First-principles data

formula & symmetry & functional & computed bandgap [eV] \\
\hline
Cu2GeTe3 & Cm & r²SCAN & 0.0 \\